With PBE0-D3(BJ)/SMD//B3LYP-D4 with no outer waters, we obtain for the aqueous equilibrium [Cd(H2PO4)(H2O)5]⁺ + H2PO4⁻ ⇌ [Cd(H2PO4)2(H2O)4] + H2O (ligand, in any protonation state: phosphate) (remark: the same calculation in ωB97M-V/SMD missed its lab check; the method's mean absolute error on like measurements is 10.0 log units) a log10 of the binding constant at 25 °C of 7.8.
Calculations on gaseous Mg(NMe2) (name: (dimethylamido)magnesium) with binary-encounter-Bethe (BEB) theory on G0W0 levels//ωB97X-D3(BJ) (remark: not checked against measurements) yield a total electron-impact ionization cross section at 8 eV of 0.304 Å², a total electron-impact ionization cross section at 10 eV of 1.30 Å², a total electron-impact ionization cross section at 12 eV of 2.28 Å², a total electron-impact ionization cross section at 15 eV of 3.89 Å², a total electron-impact ionization cross section at 20 eV of 6.71 Å² and a total electron-impact ionization cross section at 30 eV of 10.2 Å².
Calculations on the reaction HCl(g) → Cl(surface) + 1/2 H2(g) on initially clean Rh(111) after adsorption of 4.0 Cl atoms per nm² (0.75 nm² cell) with r2SCAN+rVV10 (remark: this method missed its lab check; r2SCAN+rVV10's magnetism here may be an artefact) yield a mean reaction energy (from zero up to this coverage) of -1.48 eV.
Calculations on the band of the O-H stretch of hydrogen-bonded OH bonded to Si (one mode per cell) at the reacting site after the step Zr-O-H* + Hf(NMe2)4 → Zr-O-Hf(NMe2)3* + HNMe2 (earlier: ZrCl4 binds at O-H and loses Cl as HCl, then H2O replaces the grafted group's Cl with OH, releasing HCl (three times)) on Q³ α-cristobalite SiO2(101) surface (4.9 SiOH nm⁻²) (1.6 nm² cell) with rev-vdW-DF2 (remark: not checked against measurements; the product may have lower forms) yield an infrared intensity (per cell, field normal to the surface) of 1300 km/mol.
Calculations on fluorine trapped by the hafnium vacancy in HfB2 [P6/mmm] (F next to 6 B and 2 Hf) with r2SCAN meta-GGA (remark: not checked against measurements) yield a binding energy of interstitial F to the vacancy (positive if they attract, without zero-point energy) of 3.02 eV and a binding energy of interstitial F to the vacancy (positive if they attract, with zero-point energy) of 3.06 eV.
Calculations on C on O's site next to La on Hf's site in monoclinic HfO2 [P21/c] (charge -1, on the O site with 4 Hf at 2.14 to 2.25 Å, atom: Hf with 6 O at 2.02 to 2.38 Å and 1 C at 2.09 Å, 2.1 Å from the defect) with PBEsol ΔSCF on r2SCAN geometries (remark: such values missed their lab check, which had only other elements; the frozen core may make Hf's shifts 10 to 20% too large) yield a core-level Hf 4f binding-energy shift (relative to the perfect crystal) of -1.09 eV.
With DD-RSH-CAM, we obtain for a Be-on-La substitution in hexagonal La2O3 a distance from the Be atom to its nearest neighbour, O (charge -1) of 1.58 Å and a displacement of the Be atom from the lattice site (charge -1) of 1.19 Å.
With r2SCAN+rVV10, we obtain for the reaction Si-H + HBr → Si-Br + H2 of one molecule with one Si-H bond in Si-rich a-SiN:H with 13 at.% H (Si52N56H16 model) (at one 1.5 Å bond picked for a low transition state and for a low product, with the attacked Si bonded to 1 H, 2 N and 1 Si, and the leaving H to 1 Si, at the transition state) (remark: the glass is a bond-switching model) a Bader charge of the attacked Si of 1.89 e, a Bader charge of the leaving H of -0.20 e, a Bader charge of the molecule's Br of -0.67 e and a Bader charge of the transferred H of 0.14 e.
With r2SCAN+rVV10, we obtain for a (010)-oriented freestanding β-Ga2O3 (C2/m) film 7 cation layers thick (indexed on a 12.2 × 3.0 × 5.8 Å cell, bare) (remark: not checked against measurements) a surface stress along the cell's 5.81 Å edge (positive if tensile) of -0.16 N/m, a surface stress perpendicular to the cell's 5.81 Å edge (positive if tensile) of 2.54 N/m and a magnitude of the shear surface stress along the cell's 5.81 Å edge of 0.53 N/m.
Calculations on the gas-phase formation of ZrH3Cl and HCl from ZrH2Cl2 and H2 by protonolysis with collision-limit rate theory on r2SCAN-D4//ωB97X-D3(BJ) (remark: the same calculation in ωB97M-V missed its lab check on rates; no saddle was found, and the real rate may be far lower) yield a log10 of an upper bound on the rate constant in cm³ molecule⁻¹ s⁻¹ (100 °C, high-pressure limit) of -38.8, a log10 of an upper bound on the rate constant in cm³ molecule⁻¹ s⁻¹ (200 °C, high-pressure limit) of -32.3, a log10 of an upper bound on the rate constant in cm³ molecule⁻¹ s⁻¹ (300 °C, high-pressure limit) of -28.1 and a log10 of an upper bound on the rate constant in cm³ molecule⁻¹ s⁻¹ (400 °C, high-pressure limit) of -25.1.
Calculations on aqueous-phase Ti–O bond scission by HF + H3O⁺ in the TiO2 model cluster TiF3-OTi(OH)3 (3 further explicit waters, etchant at 1 mol/L, its parts already together, a path on which the metal first binds the new group) with LC-ωPBE-D3(BJ)/SMD//B3LYP-D4 (remark: this method missed its lab check; includes the metal's uptake of water; the metal may hold too few waters; forms with a further bridge, which can be much lower, were left out) yield a Gibbs energy of the reactant complex relative to the separated reactants (25 °C) of -49.1 kJ/mol, a Gibbs energy of the intermediate relative to the separated reactants (with the bond whole and a new group other than water on the metal, 25 °C) of -74.4 kJ/mol and a Gibbs energy of the product complex relative to the separated reactants (25 °C) of -60.3 kJ/mol.
Calculations on a Mn-on-Hf substitution in ordered Hf0.5Zr0.5O2 [Pc] (polar orthorhombic phase, Hf and Zr in alternate (001) planes, charge -2, spin 5/2, about C1 symmetry, nucleus: Zr with 7 O at 2.06 to 2.26 Å, 3.43 Å from the atom with the most spin) with PBEsol on HSE06 geometries yield a net spin on the atom (in its Voronoi cell) of 0.005 electrons.